Calculated properties

| formula | space group | case | method | remark | result |
|---|---|---|---|---|---|
| tetragonal BeZr2Si2As2 | No. 115 | - | PBEsol | - | volume 16.6 Å3/atom |
| Bi2MgO6 | P42/mnm | - | r2SCAN | - | volume 12.7 Å3/atom |
| rhombohedral Zr2SrLi2N4 | No. 166 | - | HSE06 | - | formation energy from the elements -1.30 eV atom⁻¹ |
| trigonal InPt3Fe9LaSrSb36(01-11) surface | No. 143 | spin-restricted | r2SCAN | may be polar | E_surf 0.98 J m-2 |
| monoclinic In3Y3Sb2O14 | No. 12 | wavelength: 248, thickness: 2000, diameter: 50, bias: 3, gap: HSE06, bands: semilocal | HSE06, with r2SCAN's spin-orbit correction | - | theoretical photodiode Eg 3.73 eV |
| Zr2SiN4 | Fd-3m | - | r2SCAN | - | density 5.36 g/cm3; formation energy with respect to competing phases 314 meV/atom; crystal binding energy relative to isolated atoms 6.35 eV atom⁻¹; DOS at the Fermi level 0.16 per eV per atom |
| hexagonal NaBC | No. 194 | - | r2SCAN | - | volume 9.4 Å3/atom |
| monoclinic YSiBr5(102) surface | No. 11 | - | r2SCAN | - | E_surf 0.02 J m-2 |
| tetragonal BiY2O2 | No. 139 | - | r2SCAN+rVV10 | - | density 6.97 g/cm3; formation energy with respect to competing phases -67 meV/atom; crystal binding energy relative to isolated atoms 6.36 eV atom⁻¹; DOS at the Fermi level 0.12 per eV per atom |
| CuBe2 | Fd-3m | - | r2SCAN+rVV10 | - | volume 8.8 Å3/atom |
| monoclinic HgCs2SiTe4(111) surface | No. 15 | - | r2SCAN+rVV10 | - | ionization energy 3.92 eV |
| rhombohedral Si3As4O12 | No. 161 | - | HSE06 | - | theoretical minimum direct band gap 5.96 eV; theoretical band gap including spin-orbit coupling 5.95 eV |